Q: What does r²SCAN+SOC give for TiMo2Si6 (C222)?
A: The DOS near E$_{F}$ (about ±0.2 eV) is 0.333 states/eV per atom.

Task: estimate the DFT (LDA) result for V$_{2}$TaSiC$_{4}$ (P3m1).
Answer: DOS near E$_{F}$ (about ±0.2 eV) 0.638 states/eV per atom

Task: estimate the r²SCAN+SOC result for Bi$_{3}$Y$_{4}$Sb (Cmmm).
Answer: DOS near E$_{F}$ (about ±0.2 eV) 0.129 states/eV per atom

Task: estimate the hybrid DFT (HSE06) result for GeNb$_{3}$C$_{3}$Sn (R3m).
Answer: DOS near E$_{F}$ (about ±0.2 eV) 0.493 states/eV per atom

Task: estimate the DFT (r2SCAN) result for Zn$_{5}$CuIr$_{2}$ (I4/mmm) (lattice parameters set to Ni$_{2}$CuZn$_{5}$ values).
Answer: DOS near E$_{F}$ (about ±0.2 eV) 0.363 states/eV per atom

Task: estimate the r²SCAN+rVV10 result for V$_{3}$NbPt$_{4}$ (I4/mmm) (lattice parameters set to Co$_{4}$NbV$_{3}$ values).
Answer: DOS near E$_{F}$ (about ±0.2 eV) 0.601 states/eV per atom

Q: What does hybrid DFT (HSE06) give for AlCuMo$_{2}$ (P4/mmm)?
A: The DOS near E$_{F}$ (about ±0.2 eV) is 0.346 states/eV per atom and the Fermi velocity averaged over the Fermi surface is 7.501 10⁵ m/s.

Task: estimate the TPSS result for Cu$_{4}$S$_{3}$O (I-42m) (at p = 7.5 GPa).
Answer: DOS near E$_{F}$ (about ±0.2 eV) 0.413 states/eV per atom

Task: estimate the hybrid DFT (HSE06) result for Ti$_{2}$VSiC$_{4}$ (P3m1) (under uniaxial strain of -1.5% in the [11-20] direction).
Answer: DOS near E$_{F}$ (about ±0.2 eV) 0.200 states/eV per atom, strain energy 2.245 meV/atom and longitudinal stress in uniaxial tension (+) or compression (−) -4.101 GPa

Q: What does DFT (r2SCAN) give for Pd$_{2}$VTaSi$_{4}$ (P4/mmm)?
A: The DOS near E$_{F}$ (about ±0.2 eV) is 0.506 states/eV per atom.

Q: What does WC give for AlIn$_{3}$AsSb$_{3}$ (P3m1) (lattice parameters set to Ga$_{3}$AlAsSb$_{3}$ values)?
A: The DOS near E$_{F}$ (about ±0.2 eV) is 0.030 states/eV per atom.

Task: estimate the hybrid DFT (HSE06) result for Ni$_{7}$Li (Fm-3m) (lattice parameters set to PtNi$_{7}$ values).
Answer: DOS near E$_{F}$ (about ±0.2 eV) 0.204 states/eV per atom, electron spin polarization in an energy window around E$_{F}$ 7.05 % and maximum site-projected spin moment 1.096 μB

Q: What does TASK give for Ga$_{2}$TiMg (P4/mmm)?
A: The DOS near E$_{F}$ (about ±0.2 eV) is 0.328 states/eV per atom and the Fermi velocity averaged over the Fermi surface is 5.795 10⁵ m/s.

Q: What does SCAN give for PdAuNiSn2 (P3m1) (+1% biaxial strain in the (10-10) plane, other dimensions held)?
A: The DOS near E$_{F}$ (about ±0.2 eV) is 0.387 states/eV per atom.

Task: estimate the SCAN result for ZnCuLiMg (F-43m).
Answer: DOS near E$_{F}$ (about ±0.2 eV) 0.291 states/eV per atom and Fermi velocity averaged over the Fermi surface 11.45 10⁵ m/s

Q: What does TM give for NiPtMoW (Pmmm)?
A: The DOS near E$_{F}$ (about ±0.2 eV) is 0.893 states/eV per atom and the Fermi velocity averaged over the Fermi surface is 3.330 10⁵ m/s.

Q: What does LAK give for MoTi$_{3}$CN$_{3}$ (Pmm2)?
A: The DOS near E$_{F}$ (about ±0.2 eV) is 0.410 states/eV per atom.

Q: What does SOGGA give for SnSTe (P-3m1)?
A: The DOS near E$_{F}$ (about ±0.2 eV) is 0.320 states/eV per atom.

Q: What does WC give for AlNiFeTi (F-43m)?
A: The DOS near E$_{F}$ (about ±0.2 eV) is 0.775 states/eV per atom, the Fermi velocity averaged over the Fermi surface is 2.694 10⁵ m/s, the electron spin polarization in an energy window around E$_{F}$ is 3.64 % and the maximum site-projected spin moment is 0.362 μB.

Task: estimate the WC result for W$_{2}$TaHfSi$_{2}$ (Fmm2).
Answer: DOS near E$_{F}$ (about ±0.2 eV) 0.727 states/eV per atom

Q: What does DFT (PBEsol) give for InGaSb2 (Pmm2)?
A: The DOS near E$_{F}$ (about ±0.2 eV) is 0.394 states/eV per atom and the Fermi velocity averaged over the Fermi surface is 10.05 10⁵ m/s.

Q: What does BLYP give for Cu$_{2}$FePd$_{3}$ (P4/mmm)?
A: The DOS near E$_{F}$ (about ±0.2 eV) is 0.531 states/eV per atom, the electron spin polarization in an energy window around E$_{F}$ is -58.22 % and the maximum site-projected spin moment is 3.234 μB.

Q: What does rSCAN give for Pd$_{2}$GaMg (Fm-3m)?
A: The DOS near E$_{F}$ (about ±0.2 eV) is 0.373 states/eV per atom and the Fermi velocity averaged over the Fermi surface is 9.166 10⁵ m/s.

Task: estimate the hybrid DFT (HSE06) result for InGa3AsBi3 (R3m) (on the lattice of InGa3AsSb3).
Answer: DOS near E$_{F}$ (about ±0.2 eV) 0.068 states/eV per atom